Computed values

DFT (PBEsol) predicts that CaCdHg6S8 in P-42m (at 2 GPa) has a reciprocal of the direction-averaged inverse hole effective mass of 0.172 mₑ.

DFT (r2SCAN) gives Pb2WO5 in C2/m a reciprocal of the direction-averaged inverse hole effective mass of 2.012 mₑ.

DFT (PBE) gives TaNbO5 in Pmc21 (remark: doubtful) a reciprocal of the direction-averaged inverse hole effective mass of 4.261 mₑ.

DFT (r2SCAN) predicts that TiSn3S8 in R-3m has a reciprocal of the direction-averaged inverse hole effective mass of 0.847 mₑ.

DFT (PBEsol) predicts that LuAl2GaO6 in R3 has a reciprocal of the direction-averaged inverse hole effective mass of 3.174 mₑ.

DFT (PBE) predicts that GeSi5 in No. 156 (biaxially strained by -2% in the (0001) plane) has a reciprocal of the direction-averaged inverse hole effective mass of 0.231 mₑ, an E(ε) − E(0) of 11.53 meV per atom and a mean in-plane stress σ∥ (positive = tensile) of -4.523 GPa.

DFT (LDA) predicts that NaY2FeO6 in R-3 (-1.5% uniaxial strain along [0001]) has a reciprocal of the direction-averaged inverse hole effective mass of 0.854 mₑ and a highest spin moment of any atom of 2.478 μ_B.

r²SCAN+rVV10 gives CGeLi4O6 in No. 5 a reciprocal of the direction-averaged inverse hole effective mass of 2.151 mₑ.

DFT (r2SCAN) gives Pb2ZrHfO6 in P4mm a reciprocal of the direction-averaged inverse hole effective mass of 0.597 mₑ.

PBE+D3(BJ) gives Sb3AsSe3 in R3m (-2.4% uniaxial strain along [1-100]) (remark: doubtful) a reciprocal of the direction-averaged inverse hole effective mass of 0.683 mₑ.

DFT (PBEsol) predicts that AlInN6Sc3Y in No. 25 has a reciprocal of the direction-averaged inverse hole effective mass of 0.441 mₑ.

DFT (LDA) predicts that C3Ge2Sn in No. 8 has a reciprocal of the direction-averaged inverse hole effective mass of 0.327 mₑ.

PBE+D3(BJ) predicts that a sheet of Bi2Sb4Se6Te3 (+1.2% biaxial strain in its plane) has a reciprocal of the direction-averaged inverse hole effective mass of 0.895 mₑ.

LAK gives cubic perovskite SZO (external pressure of 5 GPa) (remark: doubtful) a reciprocal of the direction-averaged inverse hole effective mass of 1.280 mₑ.

vdW-DF-C09 gives La2LuO6Sc in No. 6 (remark: doubtful) a reciprocal of the direction-averaged inverse hole effective mass of 2.886 mₑ.

DFT (PBEsol) gives ordered AlAs0.5Sb0.5 in No. 8 a reciprocal of the direction-averaged inverse hole effective mass of 0.204 mₑ.